Computed values

With r2SCAN+rVV10, we obtain for the band of the O-H stretch of weakly hydrogen-bonded OH bonded to Si (the higher in wavenumber of 2 such; 2 modes per cell) at the reacting site before the step O-H* + Si(nPr)Cl3 → O-SiCl3* + C3H8 on hydroxylated α-cristobalite SiO2(101) (single silanols, 4.9 OH/nm²) (1.6 nm² cell) (remark: such values missed their lab check in r2SCAN+rVV10; rough for a hydrogen-bonded group) a 0→1 transition wavenumber (Morse oscillator estimate) of 3582 cm⁻¹.